First-principles data

Calculations on BO adsorbed on Ir(211) with rev-vdW-DF2 (remark: this method missed its lab check) yield a formation energy (against BH3(g), H2O(g) and H2(g)) of -2.65 eV. Calculations on the band of the Ge-N stretch of NH2 bonded to Ge (mixed with the wag of NH2 bonded to Ge; the higher in wavenumber of 2 such; one mode per cell) at the reacting site after the step NH3(g) → NH2* + H* (at the two atoms of one dimer (bare Ge and bare Ge)) on otherwise H-covered Si(001)-2×1 (2.4 nm² cell) with r2SCAN+rVV10 (remark: the product may have lower forms) yield a mean length of the stretching bonds of 1.862 Å, a Cartesian force constant between the bond's two atoms (along the bond) of 16.0 eV/Å² and a share of the named motion in the band of 48 %. With DD-PBE0, we obtain for nitrogen incorporated in place of oxygen in an amorphous In-Ga-O network (In-to-Ga ratio of 1 to 1) (at an O site originally bonded to Ga at 1.85 Å, Ga at 1.88 Å, Ga at 2.04 Å, Fermi level at the conduction band minimum, against ½N2 and ½O2) (remark: a learned potential made the glass; not checked against measurements, and a related check on crystals missed; a single hole may be bound too weakly; one site in one model) a formation energy (charge 0) of 4.60 eV. Calculations on the gas-phase dissociative ionization e⁻ + SiHMe3 → SiHMe2⁺ + CH3 + 2 e⁻ with r2SCAN-D4//ωB97X-D3(BJ) (remark: not checked against measurements) yield a thermochemical threshold energy at 0 K of 10.40 eV. Calculations on the gas-phase reaction Al(N(CH3)2)2Cp → Al(N(CH3)2)Cp + N(CH3)2 with rev-vdW-DF2//PBE0-D3(BJ) (remark: not checked against measurements) yield a reaction enthalpy at 298 K of 327.2 kJ/mol. With RPBE, we obtain for the Σ3 (441)/(225)[1-10] asymmetric tilt grain boundary in fcc Au (remark: not checked against measurements) a work of separation of 1.13 J/m². Calculations on the reaction Mo(CH2CHCH2)Cp(CO)2(g) + 1/3 CH3OH(g) → Mo(s) + 8/3 CH2CCH2(g) + 1/3 HCHO(g) + 2 CO(g) with RPBE//rev-vdW-DF2 (remark: this method missed its lab check, putting depositions too far uphill) yield an electronic reaction energy of 5.00 eV, a reaction free energy with each gas at 1 bar (200 °C) of 1.69 eV, a reaction free energy with each gas at 1 bar (300 °C) of 1.08 eV and a reaction free energy with each gas at 1 bar (400 °C) of 0.47 eV. Calculations on O(F) in fluorite calcium fluoride (in its lowest form at each charge) with DD-r2SCAN (remark: the supercell may bias an open shell's anisotropy; not checked against measurements) yield a lowest principal value of the elastic dipole (positive if it expands the crystal) (charge 0) of -1.3 eV, a middle principal value of the elastic dipole (positive if it expands the crystal) (charge 0) of 2.8 eV and a highest principal value of the elastic dipole (positive if it expands the crystal) (charge 0) of 2.8 eV. With r2SCAN with half a core hole, we obtain for an O atom (of a hydroxyl; neighbours In at 2.14 Å (which has 6 O), In at 2.17 Å (6 O), In at 2.20 Å (5 O); H at 1.044 Å; 1.04 Å from the defect) at interstitial H (charge +1; as a hydroxyl; nearest metals In at 2.5 Å, In at 2.6 Å, In at 2.7 Å, In at 2.7 Å and In at 2.7 Å) in amorphous In2O3 (1 eV broadening, energy scale calibrated to ZnO's measured peak) (remark: such values missed their lab check; a learned potential made the glass) an onset of the O K-edge absorption (where the cross-section reaches 0.25 Mb) of 532.85 eV, a centroid of the O K-edge absorption (over 528 to 548 eV) of 540.37 eV, a peak energy of the O K-edge absorption (1st of 3 peaks) of 534.4 eV, a peak energy of the O K-edge absorption (2nd of 3 peaks) of 538.1 eV and a peak energy of the O K-edge absorption (3rd of 3 peaks) of 542.2 eV. With rev-vdW-DF2, we obtain for splitting of chemisorbed COOH into adsorbed CO2 and a hydrogen adatom on Al-terminated Al3Ta(110) (remark: this method missed its lab check; further bonds break past the saddle) an activation barrier from the adsorbed reactant of 0.88 eV. Calculations on CsTe2O6 (space group Fd-3m) (r2SCAN structure) with r2SCAN + SOC + Boltzmann transport with a constant relaxation time (remark: the same calculation in r2SCAN missed its lab check on Hall coefficients for a constant mean free path; its Fermi surface is small, so slight doping could change this greatly; the mean Hall coefficient's sign depends on the scattering that is assumed) yield an ordinary weak-field Hall coefficient at 295 K (negative if electron-like) of -20.1 ×10⁻¹⁰ m³/C. With ωB97M(2)//PBE0-D3(BJ), we obtain for the gas-phase reaction GeMe3(Me-amd) → GeMe3 + Me-amd (Me-amd: N,N'-dimethylacetamidinato) (remark: not checked against measurements) a bond dissociation enthalpy at 298 K of 339.0 kJ/mol. With rev-vdW-DF2, we obtain for Ge in place of one Si atom 4.4 Å below the Si-terminated tetragonal WSi2(112) surface a height of Ge above the clean surface's top atoms of -4.38 Å, a displacement of Ge from the lattice site of 0.03 Å, a distance from Ge to the nearest W of 2.62 Å, a distance from Ge to the nearest Si of 2.65 Å, a Bader charge of Ge of -0.15 e and a largest displacement of a host atom of 0.16 Å. Calculations on In on Si's site in 3C-SiC (space group F-43m) (charge -1, no free-carrier scattering, 1e20 defects/cm³) with HSE06 (partly with r2SCAN force constants) + T-matrix and Boltzmann transport (remark: the same calculation in r2SCAN missed its lab check on dopants that give free carriers; the defect's scattering is probably a little low; may not be converged in the phonon mesh; from a small supercell, whose images affect the defect strongly) yield a lattice thermal conductivity at 200 K of 278 W/(m K), a lattice thermal conductivity at 400 K of 175 W/(m K) and a lattice thermal conductivity at 600 K of 128 W/(m K). Calculations on a C atom (in C4H11NSi; bonded to 3 H and Si) of the adsorbed product of the step O-SiMe2(NMe2)* + H → O-SiMe(NMe2)(CH2)* + H2 (earlier: SiMe2(NMe2)2 binds at O-H and loses NMe2 as HNMe2) on α-cristobalite SiO2(101) surface with 4.9 single silanol groups per nm² (coverage 0.61 per nm²) with r2SCAN on r2SCAN+rVV10 geometries (remark: the product may have lower forms) yield a Bader charge of C (ground state) of -0.73 e, a Bader charge of C (with the core hole, counting its charge) of -1.41 e and an adsorbate's gain of Bader electrons with the core hole (which overstates the charge transfer) of 0.08. With PBEsol on r2SCAN geometries, we obtain for gallium diffusion via vacancies in NiSi (nickel monosilicide) (space group Pnma) (on Si's site, paired with a vacancy of Si, axes b < a < c, rich limits set by the pure elements or spontaneous vacancies, ignoring other compounds) (remark: the same calculation in r2SCAN missed its lab check; an upper bound; diffusion in real samples may be far faster) an activation energy of diffusion with equilibrium vacancies (Ni-rich) of 2.56 eV and an activation energy of diffusion with equilibrium vacancies (Si-rich) of 3.74 eV. Calculations on the recoil ejection of O from the surface of bare wurtzite ZnO(10-10) (kick along the outward normal to the O atom, which has 3 O-Zn bonds to the surface and is outermost, 1.34 nm² cell at 0 K) with r2SCAN molecular dynamics (remark: not checked against measurements; from the kinematics of one elastic head-on hit from behind, so not a sputtering threshold) yield a minimum He ion energy to give the threshold recoil of 10.8 eV, a minimum Ne ion energy to give the threshold recoil of 6.98 eV, a minimum Ar ion energy to give the threshold recoil of 8.43 eV, a minimum Kr ion energy to give the threshold recoil of 12.8 eV, a minimum Xe ion energy to give the threshold recoil of 17.8 eV and a minimum electron energy to give the threshold recoil of 48.0 keV. Calculations on a C atom (in C9H17HfN2O3; bonded to 3 H and N; one of 3 alike) of the adsorbed product of the step O-Hf(C5H5)(NMe2)2* + O3 → O-Hf(C5H5)(NMe2)(NMeCH2-OOOH)* (earlier: HfCp(NMe2)3 binds at O-H and loses NMe2 as HNMe2) on hydroxylated monoclinic HfO2(-111), with 2.3 terminal OH and 2.3 bridging OH per nm² (coverage 0.76 per nm²) with r2SCAN+rVV10 (remark: the product may have lower forms) yield a bond length C-H of 1.09 Å, a bond length C-N of 1.47 Å and a height above the adsorbate-free surface's top heavy atom of 1.2 Å. Calculations on gaseous AlMe3(PH3)⁺ (doublet, cation of: trimethyl(phosphine)aluminium) with ωB97X-D3(BJ) yield a shortest Al-C distance (center to ligand) of 1.931 Å, a longest Al-C distance (center to ligand) of 2.340 Å, a Al-P distance of 2.491 Å, a smallest C-Al-C angle of 100 degrees, a largest C-Al-C angle of 138 degrees and a smallest C-Al-P angle of 97 degrees. Calculations on wurtzite-structure GaN with 8.33% of its cation sites occupied by Gd ((0001) film at 0% biaxial strain, one quasi-random Ga44Gd4N48 cell) with r2SCAN+rVV10 yield a mean Bader charge of Ga of 1.65 e, a mean Bader charge of Gd of 1.91 e and a mean Bader charge of N of -1.67 e. Calculations on B2 nickel monoaluminide (space group Pm-3m) with optB88-vdW//rev-vdW-DF2 (remark: not checked against measurements) yield a harmonic free energy of formation at 200 °C of -0.650 eV/atom, a harmonic free energy of formation at 300 °C of -0.648 eV/atom and a harmonic free energy of formation at 400 °C of -0.647 eV/atom. With r2SCAN + SOC + Boltzmann transport with a constant relaxation time, we obtain for Zr7P4 (space group C2/m) (r2SCAN structure, axes b < c < a) (remark: the same calculation in r2SCAN missed its lab check on Hall coefficients for a constant mean free path; the mean Hall coefficient's sign depends on the scattering that is assumed; so anisotropic that a polycrystal's value can lie far from the mean) an ordinary weak-field Hall coefficient at 295 K (negative if electron-like) (averaged over directions) of 4.40 ×10⁻¹⁰ m³/C. Calculations on Pb(B) in hexagonal boron nitride with r2SCAN+rVV10 with HSE06 band edges + a polaron self-interaction correction (remark: this method missed its lab check on levels) yield a zero phonon line (electron capture at charge 0) of 3.24 eV, a relaxation energy (electron capture at charge 0) of 0.54 eV, a mean phonon energy (electron capture at charge 0) of 117 meV, a classical barrier to nonradiative capture (electron capture at charge 0) of 3.38 eV and an emission width at 300 K (electron capture at charge 0) of 0.60 eV. Calculations on the aqueous equilibrium [VOF3(OH)(H2O)]⁻ ⇌ [VO2F3]²⁻ + H2O + H⁺ with DLPNO-CCSD(T)/CBS//B3LYP-D4 plus ωB97M-V/SMD solvation with no outer waters and a literature proton hydration energy (remark: the same calculation in ωB97M-V/SMD missed its lab check; the method's mean absolute error on like measurements is 4.4 log units; a large T1 diagnostic) yield a pKa at 25 °C of 4.2. With PBEsol on r2SCAN+rVV10 geometries, we obtain for a shorted FeCAP made of (001)-oriented Pca21 HfO2 and Re(0001) electrodes (8 cation planes thick, hcp Re strained to fit the film, abrupt single-domain model, polarization counted from cubic fluorite) (remark: the same calculation in HSE06 missed its lab check; the electrode is strained by up to 5.3%) an electron barrier (interface that the polarization points away from) of 1.35 eV, an electron barrier (interface that the polarization points toward) of 2.33 eV, a hole barrier (interface that the polarization points away from) of 3.11 eV and a hole barrier (interface that the polarization points toward) of 2.13 eV. Calculations on an O atom (bonded to 1 In, 1 Ga and 1 Zn at 1.83 to 2.11 Å) in amorphous multicomponent oxide with In, Ga and Zn cations in a mole ratio of 1:1:4 (defect-free, quenched sample 3) with HSE06 on r2SCAN geometries (remark: such values missed their lab check; a learned potential made the glass) yield a quadrupole coupling C_Q of ¹⁷O of 4.90 MHz. Calculations on Pd/Si-terminated Fe2P-type Pd2Si(0001) under a thin melt-quenched Al2O3 layer (layer of 52 atoms per nm², mean of 2 samples, cut with its top layer 1.75 Å above the next (Pd/Si) layer, termination variant 1, 145 Å² surface cell) with r²SCAN (remark: not checked against measurements; a learned potential made the layer) yield a fraction of reflected electrons that keep their in-plane wavevector of 0.52 and a fraction of electrons reflected into another band of 0.41. With B2GP-PLYP-D3(BJ)//ωB97X-D3(BJ), we obtain for the gas-phase electron-impact dissociative ionization e + OsOF4 → OsF4⁺ + O + 2e (remark: not checked against measurements; a ground state's spin is unsure) a thermochemical threshold energy at 0 K of 16.22 eV. With DD-r2SCAN, we obtain for Rh(Al) in α-alumina (net spin 2 μB at charge -2 and 1 μB at charge -3) (remark: one charge is never the lowest (negative U); a lower electronic state was found; such values missed their lab check) a relaxation energy (charge -2, from the geometry of charge -3) of 2.99 eV and a relaxation energy (charge -3, from the geometry of charge -2) of 2.11 eV. Calculations on an unsupported 6-cation-layer (010) slab cleaved from ferroelectric o-Hf0.5Zr0.5O2 (Pca21) (polar axis c, Hf and Zr in alternate planes, with 1 HF taken up on each face per 27 Å² cell) with r2SCAN+rVV10 (remark: not checked against measurements) yield a polar displacement in the film's middle as a share of the bulk's (along the bulk's direction) of 109 %, a polar displacement of the cations relative to the anions in the film's middle (in-plane magnitude) of 0.315 Å and a polar displacement of the cations relative to the anions in the film's middle (out-of-plane magnitude) of 0.000 Å. With HSE06 on r2SCAN geometries, we obtain for an In atom (neighbours O at 2.08, 2.13, 2.13, 2.15 and 2.35 Å; nearest metal In at 3.19 Å; 2.75 Å from the defect) at an O vacancy (charge +2; the missing O was bonded to 2 In and 2 Zn; nearest metals In at 2.0 Å, Zn at 2.4 Å, In at 2.7 Å, Zn at 2.8 Å and In at 3.4 Å) in amorphous multicomponent oxide with In, Ga and Zn cations in a mole ratio of 4:1:1 (remark: such values missed their lab check, which had only other elements; a learned potential made the glass; includes a lasting rearrangement of the glass) a quadrupole coupling C_Q of ¹¹⁵In of -223 MHz and a field-gradient asymmetry η of 0.63. Calculations on wurtzite AlN with Gd on 16.7% of the cation sites ((0001) film at +3% biaxial strain, one quasi-random Al40Gd8N48 cell, single domain) with r²SCAN (remark: not checked against measurements) yield an elastic constant C11 of 274 GPa, an elastic constant C12 of 102 GPa, an elastic constant C13 of 104 GPa, an elastic constant C33 of 252 GPa and an elastic constant C44 of 105 GPa.